| compound | symmetry | functional | remark | formation energy per atom [eV atom⁻¹] |
|---|---|---|---|---|
| PtSe2 | Pa-3 | PET-OMAD-S (machine-learned potential) | doubtful: it includes the strain energy of another functional's geometry | -0.22 |
| CoNi2Zn | P4/mmm | WC | - | -0.10 |